Li12HgCd5S12 in Cmm2 by DD-r2SCANH with spin-orbit coupling => computed E_gap 3.49 eV